PET-OMat-S (machine-learned potential) run on NiAgTe2 (R-3m), silver-site lead, 1 in 7 finished: ΔE_sub = -0.16 eV
DFT (r2SCAN) run on PbMgKCs (Pm), lead-site antimony, 1 in 12 finished: ΔE_sub = -0.78 eV
HSE03 run on NbAlO4(001) (P2/c), 12.2 Å film (remark: doubtful: it includes the strain energy of another functional's geometry) finished: specific surface energy = 1.43 J m-2
DFT (LDA) run on ZrLa3Sb5 (P63/mcm), neutral vacancy on the lanthanum sublattice, 36-atom cell, from the pure elements (remark: doubtful: it includes the strain energy of another functional's geometry) finished: defect formation enthalpy ΔHf = 4.34 eV
mBEEF run on NbPtCu4 (F-43m), Au substituting for Cu, 1 in 16 finished: density of states N(E) averaged over approximately EF ± 0.4 eV = 0.466 states/eV per atom
PET-OMat-S (machine-learned potential) run on Al7Au3Ca (R-3c), neutral vacancy on the aluminum sublattice (9-fold site), 44-atom cell, from the pure elements finished: defect formation enthalpy ΔHf = 1.71 eV
r²SCAN+D3(BJ) run on ZnMgSr (P-6m2), zinc-site cadmium, 1 in 12 finished: density of states N(E) averaged over approximately EF ± 0.4 eV = 0.709 states/eV per atom
r²SCANh run on ordered PbS0.75Se0.25 (Pmmm) finished: calculated maximum gap around the Fermi energy = 1.106 eV, calculated HOMO-LUMO gap = 1.106 eV
optB86b-vdW run on NbCl2BrI (Immm), neutral Cu interstitial, 30-atom cell finished: net spin magnetization integrated over the cell = 0.954 μB, max. atomic spin moment ms = 0.234 μB
HSEsol run on In3PdZr12 (P4/mmm), zirconium-site titanium (site 3 of 5), 8.33% Ti finished: density of states N(E) averaged over approximately EF ± 0.4 eV = 0.826 states/eV per atom
PET-MAD-S 1.6 (machine-learned potential) run on Cu21IrAg2 (P2/m) finished: shear modulus (VRH average) = 52.72 GPa, Hill-averaged Young's modulus = 140.3 GPa, highest zone-center phonon frequency of the computed cell = 252.0 cm-1, energy relative to the composition-weighted average of AgCu7 and IrCu7 in their Pmmm forms = 2.806 meV per atom, Hill-averaged Poisson ratio = 0.330, longitudinal acoustic velocity (polycrystalline average) = 4.572 km s⁻¹
DFT (r2SCAN) run on ordered Zr0.75Ti0.25O2 (I-42m) finished: a = 5.046 Å, cell parameter along the c axis = 10.46 Å
revTPSS run on AuLa5 (P4/mmm), lanthanum-site zirconium (next to 12 La), 1 in 20 finished: density of states N(E) averaged over approximately EF ± 0.4 eV = 1.338 states/eV per atom
DFT (LDA) run on InNi2Y(10-10) (P63/mmc), 7.5 Å film finished: density of states N(E) averaged over approximately EF ± 0.2 eV = 0.723 states/eV per atom
HSE12s run on Ni2PdCo (P4/mmm) (remark: doubtful: the cells may be in different spin or electronic states, so their differences needn't come from the stated change) finished: net spin moment = 1.00 μ_B/atom
optPBE-vdW run on ZnCd5MgTe7 (R3m), neutral vacancy on the tellurium sublattice (site 6 of 7), 42-atom cell, from the pure elements (remark: doubtful: it includes the strain energy of another functional's geometry) finished: defect formation enthalpy ΔHf = 1.98 eV
SOGGA run on BaSi6 (Cmcm), neutral boron at an interstitial site, 28-atom cell finished: density of states N(E) averaged over approximately EF ± 0.4 eV = 0.343 states/eV per atom
r²SCAN+D4 run on ordered CdS0.6Se0.4(010) (Imm2), 10.5 Å film finished: calculated band-gap energy = 1.82 eV
HSE12s run on Fe (Fm-3m), substitutional iridium atom, 1 in 27 (remark: doubtful: the cells may be in different spin or electronic states, so their differences needn't come from the stated change) finished: net spin magnetization integrated over the cell = 85.59 μB
hybrid DFT (HSE06) run on AuTa3(110) (P4/mmm), 7.1 Å film (remark: doubtful: it includes the strain energy of another functional's geometry) finished: specific surface energy = 2.34 J m-2
hybrid DFT (HSE06) run on beta-Hf finished: density of states N(E) averaged over approximately EF ± 0.4 eV = 1.652 states/eV per atom, c11 = 13.04 GPa, c12 = 135.4 GPa, c44 = 54.19 GPa
DFT-PBEsol run on PdEuKO3(100) (C2/m), 12.6 Å film finished: max. atomic spin moment ms = 6.208 μB
rev-vdW-DF2 run on Zn6AgPt5 (Cmmm), neutral vacancy on the platinum sublattice (site 3 of 3), 36-atom cell finished: density of states N(E) averaged over approximately EF ± 0.4 eV = 0.232 states/eV per atom
DFT-PBEsol run on RbAgF2 (R-3m), (10-10) surface, 4.7 Å film finished: specific surface energy = 0.27 J m-2
DFT (r2SCAN) run on MgZn2Se2Te (P21) finished: a = 4.178 Å, lattice constant b = 6.857 Å, cell parameter along the c axis = 11.03 Å
DFT-PBEsol run on VTiO4 (I41md) finished: density of states N(E) averaged over approximately EF ± 0.4 eV = 0.333 states/eV per atom, spin polarisation near the Fermi level = 79.83 %, max. atomic spin moment ms = 0.786 μB
hybrid DFT (HSE06) run on Al2GaIn3As2P4 (Cm) finished: mean separation ⟨d⟩ between arsenic and its 4 closest neighbors = 2.527 Å, mean separation ⟨d⟩ between phosphorus and its 4 closest neighbors = 2.471 Å
HSE12 run on Zn3Ca2Sr2(10-11) (R-3m), 8.9 Å film finished: calculated band-gap energy = 0.00 eV
rev-vdW-DF2 run on GaAlSb2 (C222) finished: density of states N(E) averaged over approximately EF ± 0.4 eV = 0.394 states/eV per atom
SCAN+rVV10 run on V6PtIn (Pm-3) finished: density of states N(E) averaged over approximately EF ± 0.4 eV = 1.109 states/eV per atom
DFT (LDA) run on AgYS2(110) (C2/m), 11.5 Å film finished: calculated band-gap energy = 2.13 eV
SOGGA run on Y4CNO2 (I4/mmm), neutral N interstitial, 32-atom cell finished: density of states N(E) averaged over approximately EF ± 0.4 eV = 0.215 states/eV per atom